| Compound | Case | Functional | Remark | Result |
|---|---|---|---|---|
| wurtzite ZnO (0001) slab model (space group P63mc, 7 cation layers, no substrate) | 2×2 cell, with 2 × (OH⁻ added on the positive face and H⁺ added on the negative face), doped with 1 Ga for Zn and 1 N for O per 36 Å² cell, dopants in the middle layers | r2SCAN+rVV10 | not checked against measurements | mean Ga ECoN 3.9; average bond length around gallium 1.889 Å; average Bader charge of Ga 1.78 e; ⟨N<sub>cat</sub>⟩ of N 4; average bond length around nitrogen 1.920 Å; average Bader charge of N -1.53 e |
| freestanding (100)-oriented ZrO<sub>2</sub> thin film 6 cation layers thick, cut from the ferroelectric orthorhombic Pca2_1 phase | polar axis c, 1×2 cell, bare, doped with 2 Ga for Zr and 1 O vacancy per 51 Å² cell, dopants in the outermost cation layer | r2SCAN+rVV10 | not checked against measurements; the doped film is only metastable | mean Ga ECoN 4.25; average bond length around gallium 1.896 Å; average Bader charge of Ga 1.91 e; shortest Ga–Ga distance 3.63 Å; minimum distance between Ga and the oxygen vacancy 2.54 Å; bond-vector change averaged over bonds far from the dopants 0.01 Å |
| substrate-free SnO<sub>2</sub> film (tetragonal rutile, P42/mnm) with (110) orientation and 6 layers of cations | 2×1 cell, bare, doped with 2 Ga for Sn and 1 O vacancy per 43 Å² cell, dopants in the outermost cation layer | r2SCAN+rVV10 | not checked against measurements | mean Ga ECoN 3.9; average bond length around gallium 1.895 Å; average Bader charge of Ga 1.90 e; shortest Ga–Ga distance 2.81 Å; minimum distance between Ga and the oxygen vacancy 2.36 Å; bond-vector change averaged over bonds far from the dopants 0.01 Å |